1. tetragonal Ba₂LaRh (space group P4/nmm), (101)-oriented surface, film 4.0 angstroms in thickness: SOGGA WF 2.34 eV
2. tetragonal LaIr₂B₂C (space group I4/mmm), (100)-oriented surface, film 3.8 angstroms in thickness: r2SCAN+SOC WF 4.10 eV
3. TaAgS2 (space group P63/mmc), (10-10) surface, 14.2 Å film: HISS+SOC WF 4.56 eV
4. RhBi2 (space group P21/c), (001) surface, 6.2 Å film: r2SCAN+D3(BJ)-ATM WF 3.86 eV